Formula, Space group, System, Functional, Remark, Result
FeCo3Ga2, P4/mmm, "(101) surface, 5.4 Å film", r2SCAN, doubtful: the reference from which the result counts may be unsound, surface energy σ 2.46 J/m²
SnMo2S6, "P3m1, no. 156", "Fe atom occupying a Mo lattice site (site 1 of 2), 1/8 substitution", sX-LDA, "doubtful: the moment doesn't fit the electron count, so bands are partly filled on this k-mesh", calculated energy gap between occupied and unoccupied states 0.000 eV; total magnetization of the cell 2.501 μB; largest atomic spin magnetic moment 4.109 μB
DySI, "Pmmn, no. 59", -, BEEF-vdW, not the ground state, largest atomic spin magnetic moment 4.696 μB
hexagonal Ti5Si3, -, -, LDA, -, DOS within ~0.4 eV of E_F 0.731 states/eV per atom